Calculated properties

compound & symmetry & case & method & remark & m$_{loc}$(Fe), q = +3, PAW-sphere projection [Bohr magnetons] & m$_{loc}$(Fe), q = +2, PAW-sphere projection [Bohr magnetons] & m$_{loc}$(Fe), q = +1, PAW-sphere projection [Bohr magnetons] & m$_{loc}$(Fe), q = 0, PAW-sphere projection [Bohr magnetons] \\
\hline
B-Nb2O5 & C2/c & interstitial Fe & r2SCAN & a lower state may be missing & 4.03 & 3.64 & 3.37 & 3.22 \\